DFT results

| crystal | case | method | remark | result |
|---|---|---|---|---|
| Ru4 cluster adsorbed on the bare TiN(111) surface with Ti termination | lowest total energy among the structures sampled, no cluster-surface reaction | PBEsol | the same calculation in r2SCAN+rVV10 missed its lab check; includes a change of the slab's own moment; a larger cell may hold a lower, longer shape; the slab's magnetism may be an artefact | formation energy per atom with respect to bulk metal 0.40 eV; per-atom atomisation energy of the adsorbed cluster into gas-phase atoms, leaving the clean slab 7.37 eV; ΔE of fission into supported clusters of size 2 and 2 -0.02 eV |
| Pt_5 cluster on bare TaN(100) with a distorted cubic structure of the substrate | lowest total energy among the structures sampled, no cluster-surface reaction | r²SCAN+rVV10 | this method missed its lab check; the slab's magnetism may be an artefact; a soft, vacancy-free slab, unlike the real crystal | formation energy per atom with respect to bulk metal 0.39 eV; per-atom atomisation energy of the adsorbed cluster into gas-phase atoms, leaving the clean slab 5.72 eV |
| 3-atom Rh cluster on F-covered Si(100)-(2×1), each dimer atom bearing one F | most stable isomer identified, with any surface reaction | r²SCAN+rVV10 | this method missed its lab check; may include a change of the surface itself; an atom lies within the surface; it reacts with the surface, and a lower structure may well be missing | formation energy per atom with respect to bulk metal 0.41 eV; per-atom atomisation energy of the adsorbed cluster into gas-phase atoms, leaving the clean slab 5.37 eV |
| a 3-atom Rh cluster on α-cristobalite SiO2(101) with 2.4 OSiMe3 and 2.4 OH per nm² | lowest form found, unreacted with the surface | PBEsol | the same calculation in r2SCAN+rVV10 missed its lab check; may include a change of the surface itself; an atom lies within the surface; rests on an intact structure that is metastable against reacting with the surface; a cluster changed between flat and heaped in this method; the flat form isn't level | formation energy per atom with respect to bulk metal 3.39 eV; per-atom atomisation energy of the adsorbed cluster into gas-phase atoms, leaving the clean slab 3.28 eV |